First-principles data

wurtzite CoO(0001) with 5.7 bridging OH per nm² (a model of native cobalt oxide), reaction O-H* + MoO2Cl2 → O-MoO2Cl* + HCl at a full inhibitor layer of acetic acid (bound by AcOH + OH* → C2H3O2* + H2O; 5.7 per nm²), less one molecule per cell,, A = 1.40 nm² per cell / r2SCAN+rVV10 (remark: not checked against measurements) / ΔE, separated reactants → adsorbed products -1.39 eV / energy of the separated products relative to the separated reactants -0.93 eV
aluminum interstitial in amorphous MgAl2O4, q = 0, cell-to-cell mean / DD-PBE0 on r2SCAN geometries (remark: not checked against measurements; a learned potential made the glass; charge or spin leaves the guest in some cells; an electronic state is unsure) / ΔE‡ for 10 Å migration from the lowest-energy site 2.54 eV
SiC in P63mc, Ge on C's site at the stacking fault (4,1) on (0001), 4H polytype, Zhdanov numbers counted towards the Si face, charge 0 / PBEsol on rescaled r2SCAN geometries (VASP) (remark: not checked against measurements) / ΔE_seg = E(site nearest fault plane) − E(bulk hexagonal site) 0.023 eV / segregation energy at the most stable site near the fault (relative to the bulk hexagonal site, negative if bound) -0.020 eV
an isolated pair of neutral Cd and Te atoms, lowest electronic state found, classical scattering by the repulsive part of the potential, by centre-of-mass energy / scalar-relativistic PBE0 (remark: not checked against measurements) / elastic momentum-transfer cross section Qm at 100 eV 5.43 Å² / elastic momentum-transfer cross section Qm at 300 eV 3.58 Å² / elastic momentum-transfer cross section Qm at 1000 eV 2.04 Å² / elastic momentum-transfer cross section Qm at 3000 eV 1.10 Å²
SiO2(101) surface (α-cristobalite) bearing 4.9 OH/nm² as single silanols, reaction O-ZrCl3* + H2O → O-ZrCl2(OH)* + HCl (co-reactant's ligand exchange; following O-H* + ZrCl4 → O-ZrCl3* + HCl; the grafted Zr is bonded to one O and one OH of the surface), A = 1.63 nm² per surface cell / transition-state theory on r2SCAN+rVV10 (remark: this method missed its lab check on barriers; the products lie above the transition state) / lg(r/s⁻¹) per free surface site, gas → TS, 1 Torr, 200 °C 3.2 / lg(r/s⁻¹) per free surface site, gas → TS, 1 Torr, 300 °C 3.2 / lg(r/s⁻¹) per free surface site, gas → TS, 1 Torr, 400 °C 3.2 / log10 of the surface reaction rate constant in s⁻¹, starting from the adsorbed state, at 100 °C 1.4 / log10 of the surface reaction rate constant in s⁻¹, starting from the adsorbed state, at 200 °C 4.0 / log10 of the surface reaction rate constant in s⁻¹, starting from the adsorbed state, at 300 °C 5.7
H_O (one H on an O site) in amorphous In-Ga-Zn oxide with In:Ga:Zn = 1:4:1, mean over 6 sites with 1 In and 2 Ga nearby / HSE06 (remark: a learned potential made the glass; not checked against measurements) / ΔE per H for filling the vacancy from H2(g), q = 0 (empty) → +1 (filled), EF = E_CBM (negative = favorable) -0.16 eV / ΔE per H for filling the vacancy from H2(g), q = +2 (empty) → +1 (filled), EF = E_CBM (negative = favorable) -0.61 eV
α-Ge, substitutional Al impurity, -1 charge state, excluding phonon scattering by free carriers / HSE06 (partly with r2SCAN force constants) + T-matrix and Boltzmann transport (remark: the same calculation in r2SCAN missed its lab check on dopants that give free carriers) / defect concentration nd that lowers κL by 10% at room temperature 5.5e+19 cm^-3 / defect concentration nd that lowers κL by 50% at room temperature 8.6e+20 cm^-3
the reaction SiBr2I* → SiBr2* + I* on Si-terminated tetragonal WSi2(112) / r2SCAN+rVV10//rev-vdW-DF2 (remark: the same calculation in rev-vdW-DF2 missed its lab check) / activation energy (Ea) relative to the adsorbed reactant state 0.11 eV
one Ga atom on free-standing monolayer 1H-WSe2 with one Se vacancy in the upper face / RPBE on r2SCAN+rVV10 geometries (remark: the same calculation in r2SCAN+rVV10 missed its lab check) / binding strength at the deepest site, measured from the isolated atom (positive if bound) 1.27 eV / transition-state energy relative to the isolated atom, for passage through the sheet 2.73 eV / most favorable site energy, adatom on the perfect sheet as reference -1.08 eV / saddle-point energy for permeation through the sheet, relative to an adatom on the pristine sheet 2.92 eV
indium gallium oxide (amorphous, 2 In per 1 Ga), O atom (bonded to 3 In and 1 Ga; 2.66 Å from the defect) at an O vacancy (charge +2; the missing O was bonded to 1 In and 2 Ga; nearest metals Ga at 2.1 Å, In at 2.4 Å, Ga at 2.6 Å, In at 3.3 Å and In at 3.3 Å) / HSE06 on r2SCAN geometries (remark: such values missed their lab check; a learned potential made the glass) / ¹⁷O quadrupole coupling constant (C_Q) -3.01 MHz
a single Al adatom on Si(100)-(2×1), with one H on each dimer atom / transition-state theory on HSE06//r2SCAN+rVV10 with r2SCAN+rVV10's prefactor (remark: the same calculation in r2SCAN+rVV10 missed its lab check on barriers) / hop frequency per pathway in the second easiest direction at 25 °C 2.6e+08 s⁻¹ / hop frequency per pathway in the second easiest direction at 100 °C 1.7e+09 s⁻¹ / hop frequency per pathway in the second easiest direction at 250 °C 1.4e+10 s⁻¹ / hop frequency per pathway in the second easiest direction at 400 °C 4.4e+10 s⁻¹
wurtzite AlN in P63mc, #186, complex of a C-on-N substitution and a Ti-on-Al substitution, lowest-energy configuration for each charge state / HSE06 (remark: not checked against measurements) / charge-state +1 relaxation volume, Fermi level pinned to the valence band edge 5.8 Å^3 / relaxation volume for q = +1, EF at the CBM 12.7 Å^3 / dΔE_f/dε for (001) in-plane biaxial strain (positive in tension), q = +1, εF = 0 at the VBM -112 meV/% / ∂E_form/∂ε for [100] uniaxial loading with free lateral relaxation, tensile strain positive, charge +1, Fermi energy at the VBM -40 meV/%